Simulation summary

Crystal, Space group, Case, Functional, Remark, Result
"loss of one H atom from adsorbed BH₂Br to the Mo(110) surface, leaving BHBr* and H*", -, -, RPBE//rev-vdW-DF2, not checked against measurements, ΔE of reaction with adsorbates at infinite separation -0.04 eV
F-43m SiGe host with indium incorporated at 3.12% of the germanium lattice positions (7.3×10²⁰ cm⁻³), -, "periodically doped ordered alloy, neutral impurities, r2SCAN cell parameters from before doping, excluding SOC", HSE06 on r2SCAN geometries, not checked against measurements, "VBM shift upon doping, with host-core alignment 0.178 eV; unfolded weight at the valence band edge Ev 91 %; In-projected weight of the valence-band edge 5.5 %; energy shift of the bottom of the conduction band on doping, with the cores of the host atoms lined up 0.051 eV; conduction-band-edge spectral weight after doping 98 %; fraction of the conduction band edge state on indium 1.2 %"
a-HfO₂ with an OH site density of 6.7 sites/nm², -, "reaction [C2H5O]* + HfI4 → I* + [C2H5O]HfI3 at a full inhibitor layer of ethanol (bound by EtOH + OH* → C2H5O* + H2O; 5.9 per nm²), supercell area of 1.19 nm²", HSE06-D3(BJ)//r2SCAN+rVV10, "not checked against measurements; from a constrained structure, not a true saddle; one patch of a glass that a learned potential made; the products lie above the transition state", energy of the transition state with respect to the separated reactants -0.83 eV
"bare α-quartz SiO2(0001), closed by siloxane bridges", -, "reaction HfCl4 → HfCl3* + Cl* (dissociative adsorption), surface supercell of 1.44 nm²", HSE06-D3(BJ)//r2SCAN+rVV10, not checked against measurements, "E_ads before reaction (negative = bound) -0.56 eV; E(product, best site found) − E(separated reactants) 2.84 eV"
gas-phase dissociation CuCp(py) → Cu(py) + Cp, -, py: pyridine, PBE0-D3(BJ)//ωB97X-D3(BJ), not checked against measurements, ΔE_diss(0 K) 3.20 eV
dissociative electron attachment to gas-phase IrFCl₃ yielding F⁻ and IrCl₃, -, -, ωB97M-V//ωB97X-D3(BJ), not checked against measurements, thermodynamic threshold (T = 0 K) -0.29 eV
the gas-phase dissociation GaMe2(NCO) → GaMe(NCO) + CH3, -, -, CCSD(T)//ωB97X-D3(BJ), not checked against measurements, ΔE_diss(0 K) 3.26 eV
clean TiN(100) surface, -, "ordered monolayer of the phosphonic acid C4H11O3P (R-PO(OH)2 → RPO3H* + ½ H2, R = butyl), 3.74 molecules/nm², 1 per cell", optB88-vdW on rev-vdW-DF2 geometries, not checked against measurements; noisy by about 0.05 eV, bare-surface work function Φ0 3.20 eV
"vacancy-compensated Lu-doped Pca2₁ HfO₂, Lu on 6.25% of cation sites and vacancies on 1.56% of O sites", -, "(001) thin film under 0% biaxial strain, one quasirandom Hf₃₀Lu₂O₆₃ supercell", r2SCAN, not checked against measurements, unit-cell dimension a 5.255 Å; b 5.041 Å; lattice constant c 5.083 Å
HF adsorbed on bare Pt(111), -, "coverage 0.94 per nm², intact", r2SCAN+rVV10, -, "distortion energy of the surface on adsorption 0.00 eV; E_def(adsorbate) 0.01 eV; interaction term of the adsorption energy, with adsorbate and surface in their deformed geometries -0.25 eV; nonlocal dispersion contribution to the adsorption energy -0.09 eV; ΔZPE_ads 0.01 eV; top harmonic vibrational wavenumber of the adsorbate 3765 1/cm"
decomposition of gaseous CH₂I₂⁻ (loosely associated fragments) into neutral CHI₂ and the H⁻ anion, -, -, ωB97M-V//ωB97X-D3(BJ), not checked against measurements, dissociation energy D_0 4.46 eV
non-crystalline In–Ga–Zn oxide with [In]:[Ga]:[Zn] = 5:1:6, -, "O atom (bonded to 1 In, 1 Ga and 1 Zn; 2.87 Å from the defect) at an O vacancy holding one H (charge -1; as H on metal; the missing O was bonded to 1 In, 1 Ga and 1 Zn; nearest metals Ga at 1.8 Å, Zn at 2.1 Å, In at 2.7 Å, In at 3.0 Å and Zn at 3.0 Å)", r2SCAN, "such values missed their lab check; a learned potential made the glass; it may ionize in a larger cell; metals trap two of the electrons, and in HSE06 such forms are almost never as stable as charge +1; includes a lasting rearrangement of the glass; the sign means little, as η is near 1", C_Q(¹⁷O) -4.18 MHz; ηQ 0.94
a-Si₃N₄ with 4.3 NH₂/nm² and 4.3 NH/nm², -, "reaction [C5H7O2]* + Ru(tmm)(CO)3 → [C5H7O2]Ru(tmm)(CO)2* + CO (Ru(tmm)(CO)3 = tricarbonyl(trimethylenemethane)ruthenium) at a full inhibitor layer of acetylacetone (enol) (bound by Hacac + NH2* → C5H7O2* + NH3; 3.4 per nm²), less one molecule per cell,, lateral cell area 1.16 nm², under 10 Pa of gas", transition-state theory on optB88-vdW//r2SCAN+rVV10, not checked against measurements; an unconfirmed saddle; its edge-sharing tetrahedra may be unusually reactive; one patch of a glass that a learned potential made; the slab has a lower form; with estimated vibrations, "log10 of net reaction events per site per second at 150 °C, disregarding competing reactions -13.0; log10 of net reaction events per site per second at 250 °C, disregarding competing reactions -10.6; log10 of net reaction events per site per second at 350 °C, disregarding competing reactions -8.9"
two-atom system of uncharged Ca and Hf in free space, -, "lowest electronic state found, unrestricted calculation", scalar-relativistic r2SCAN, -, net unpaired electron count at an internuclear distance of 0.3 Å 2; net unpaired electron count at an internuclear distance of 0.35 Å 2; net unpaired electron count at an internuclear distance of 0.4 Å 2; net unpaired electron count at an internuclear distance of 0.45 Å 2; net unpaired electron count at an internuclear distance of 0.5 Å 2; net unpaired electron count at an internuclear distance of 0.6 Å 2
Al2SiO5 on GaN(0001), -, O atom (bonded to 1 Si at 1.67 Å and 2 Al at 1.79 to 2.00 Å; 3.0 Å into the amorphous Al2SiO5 from the interface at the N face (000-1) of GaN) in a stack, PBEsol ΔSCF on HSE06 geometries, atoms' shifts narrowly missed their lab check; one small model of the interface, O 1s core-level shift with respect to the mean binding energy in the a-Al₂SiO₅ interior 0.05 eV; initial-state O 1s core-level shift with respect to the average line position inside the a-Al₂SiO₅ 0.14 eV; O 1s final-state shift vs. the mean BE inside the a-Al₂SiO₅ layer -0.09 eV
SrNi12B6, R-3m, r2SCAN structure, r2SCAN with spin–orbit coupling + Boltzmann transport with a constant mean free path, not checked against measurements, "transverse orbital magnetoresistance Δρ/ρ at Bλ = 100 T nm (averaged over three axes) 2.1 %; transverse orbital magnetoresistance Δρ/ρ at Bλ = 1000 T nm (averaged over three axes) 46 %; relative resistivity change from orbital motion in a longitudinal magnetic field, averaged over three axes at Bℓ = 100 T nm 0.97 %; relative resistivity change from orbital motion in a longitudinal magnetic field, averaged over three axes at Bℓ = 1000 T nm 21 %"
IrOI₂ → IrI₂ + O (gas phase), -, -, ωB97M-V//ωB97X-D3(BJ), not checked against measurements, ΔE_diss(0 K) 4.13 eV
pristine Ru(0001), -, "reaction C6H6N* + H2 → aniline + H* at a full inhibitor layer of aniline (bound by aniline → C6H6N* + ½ H2; 1.9 per nm²), lateral cell area 1.57 nm², under 10 Pa of gas", transition-state theory on optB88-vdW//r2SCAN+rVV10, r2SCAN+rVV10 missed its lab check on layers' densities and losses, "Arrhenius activation energy Ea with the adsorbed state as initial state, T = 250 °C 0.29 eV; log10 of the rate constant from the adsorbed state in s⁻¹ at 250 °C 9.7; common logarithm of the rate coefficient for the reverse process (per second) at 250 °C 6.7; Arrhenius-form activation energy for release of the gaseous product from the surface at 250 °C 2.18 eV; decadic logarithm of the rate constant for release of the gaseous product from the surface in s⁻¹ at 250 °C -2.1; log10 of the reactive uptake coefficient at 250 °C -11.8"
non-crystalline In–Ga–Zn oxide with [In]:[Ga]:[Zn] = 2:1:1, -, "O atom (bonded to 3 In and 1 Zn; 2.75 Å from the defect) at interstitial H (charge -1; as H on metal; nearest metals Zn at 1.6 Å, Ga at 1.8 Å, In at 3.0 Å, In at 3.2 Å and Zn at 3.3 Å)", r2SCAN, "not checked against measurements; a learned potential made the glass; usually not the lowest form at this charge; without the cell's charged background, about 0.2 eV higher per unit of positive charge; with the core hole its sign may differ", "initial-state O 1s binding energy relative to the average for oxygen in the defect-free film -0.36 eV; initial-state contribution to the O 1s binding energy shift, referenced to the same atom with no defect present -0.14 eV"
Ni(CH2CHCH)Cp adsorbed on Al/Ni-terminated NiAl(110), -, -, rev-vdW-DF2, this method missed its lab check, formation energy w.r.t. Ni(s) + CH₄(g) + H₂(g) 8.60 eV
Si–Sn bond cleavage in SiH₂(OH)-SnH₃ (a cluster model of SiGeSn) by HF₂⁻ in aqueous solution, -, "3 more waters included explicitly, 1 mol dm⁻³ etchant, proceeds directly with no adduct", ωB97M-V/C-PCM//B3LYP-D4, this method missed its lab check; the change with temperature is unreliable, log10 of the Eyring rate constant per bond (s⁻¹) at 80 °C and 1 M etchant 2.5
gaseous SnH3(iPr), -, name: trihydrido(isopropyl)tin, ωB97M-V//ωB97X-D3(BJ), not checked against measurements; the ion is at best metastable, EA_ad -0.55 eV; first VDE of the corresponding monoanion 0.97 eV
gaseous Mo(OH)4⁺, -, "doublet, cation of: tetrahydroxomolybdenum", ωB97X-D3(BJ), -, vibrational zero-point energy 1.473 eV
the gas-phase dissociative electron attachment e⁻ + Ta(NMe2) → Ta⁻ + NMe2, -, -, ωB97M-V//ωB97X-D3(BJ), not checked against measurements; an atom's spin-orbit lowering may be too small, thermodynamic threshold (T = 0 K) 3.63 eV
polar Pca2₁ phase of HfO₂ with 3.12 cat.% Lu and 3.12 cat.% Nb, -, "fully relaxed, single Hf₃₀LuNbO₆₄ SQS", r2SCAN+rVV10, -, calculated density 10.404 g/cm3; ω_eff of the polar phonons 309 1/cm
SiO₂/Si₀.₅Ge₀.₅(001) strained to Si, -, "Si atom (bonded to 2 O at 1.65 Å, 1 B at 1.97 Å and 1 Ge at 2.44 Å; bonded to the added B; 0.5 Å into the amorphous SiO2 from the interface) at a Si dangling bond (backed by two Si and one Ge, a centre of the Pb family) with B in place of the Si (charge 0; 1.2 Å into the Si0.5Ge0.5 from the interface) in a stack", HSE06, one small model of the interface; the alloy is an ordered stand-in, ground-state IAO charge of Si 1.20 e
an extra Li atom in amorphous ZrO2, -, "charge +1, mean over cells' lowest sites", r2SCAN, a learned potential made the glass, Bader charge on the Li atom 0.91 e; total magnetic moment 0 Bohr magnetons
"I transfer to the surface, SiI₂OC(CH₃)(CHC(CH₃)(O))* → SiIOC(CH₃)(CHC(CH₃)(O))* + I*, on Co/Si-terminated CoSi(100)", -, -, harmonic transition-state theory on RPBE//rev-vdW-DF2, "close to its periodic image, so may depend on the cell's size; only an estimate, as no saddle converged", "log10(k_rev/s⁻¹) at 300 °C, per site at unit coverages 10.4"
GaN(101̄0) clean surface, -, "reaction NH3(g) → NH2* + H* (dissociative adsorption; NH2 goes to the Al atom and H to the N atom) at two bonded surface atoms (bare Al and bare N), surface supercell of 1.32 nm²", HSE06-D3(BJ)//r2SCAN+rVV10, r2SCAN+rVV10 missed its lab check on barriers; a state may be no true minimum, backward reaction barrier 1.16 eV
pristine W(110), -, "bis(cyclopentadienyl)dimethylhafnium adsorbed on a full inhibitor layer of trimethoxy(propyl)silane (bound by Si(nPr)(OMe)3 → SiC5H13O2* + CH2O* + ½ H2; 2.0 per nm²), supercell area of 1.48 nm²", transition-state theory on optB88-vdW//r2SCAN+rVV10, not checked against measurements; with estimated vibrations, molecular desorption activation energy from the local Arrhenius slope at 250 °C 0.91 eV; base-10 logarithm of the rate constant for desorption of the intact molecule in s⁻¹ at 150 °C 6.9; base-10 logarithm of the rate constant for desorption of the intact molecule in s⁻¹ at 250 °C 9.0; base-10 logarithm of the rate constant for desorption of the intact molecule in s⁻¹ at 350 °C 10.4
Si–O bond-breaking step in the wet etching of SiO₂ (modeled by the SiF₃-OSi(OH)₃ cluster) by aqueous HO₂⁻ with retention of the etchant's O–O bond, -, "associative pathway, 3 additional explicit waters, etchant concentration 1 mol/L", PBE0-D3(BJ)/SMD//B3LYP-D4, this method missed its lab check, "ΔG(isolated reactants → TS4 with 2 H transfers) at 25 °C -16.4 kJ mol⁻¹; ΔG(INT4) vs. separated reactants (adduct, 25 °C) -16.9 kJ mol⁻¹; relative Gibbs energy of intermediate 5 (adduct, 25 °C, separated reactants = 0) -24.5 kJ mol⁻¹; ΔG(isolated reactants → TS6) at 25 °C with the Si-O bond breaking in TS6 -17.3 kJ mol⁻¹; free energy of the product complex with respect to the isolated reactants at 25 °C -52.9 kJ mol⁻¹"
Ta in place of one Si atom in the top plane of the Si-terminated Mo3Si(110) surface, -, -, RPBE on rescaled rev-vdW-DF2 geometries, the same calculation in rev-vdW-DF2 missed its lab check on pure metals, "E_sub (Ta replacing Si, solid Ta and Si as references) 2.32 eV; segregation energy E_seg with respect to the same type of site at a depth of 3.2 Å (negative if this site is favoured) 0.65 eV"